Within r²SCAN, SnPbI4 in C2/m, No. 12 is found to have an average in-plane electron effective mass (r2SCAN) of 0.28 m_e.
Within derived from a calculation of effective masses (r²SCAN on HSE06+D3's structure, without spin-orbit coupling), La2CBr2 in R-3m, No. 166 is found to have an average in-plane electron effective mass (r2SCAN) of 0.48 m_e.
TlOCl in Pmmn, No. 59 was studied in r²SCAN, where its average in-plane electron effective mass (r2SCAN) equals 0.26 m_e.
Within derived from a calculation of effective masses (r²SCAN on HSE06+D3's structure, without spin-orbit coupling), alpha-HfNBr is found to have an average in-plane electron effective mass (r2SCAN) of 0.35 m_e.